AM05 gives AgAu [P4/nmm] (in the unit cell of AgIn) an average DOS within approximately ±0.2 eV of the Fermi level of 0.313 states/eV per atom.
LDA gives Li5Cu3 [P4/mmm] (in the unit cell of Au5Cu3) an average DOS within approximately ±0.2 eV of the Fermi level of 0.340 states/eV per atom.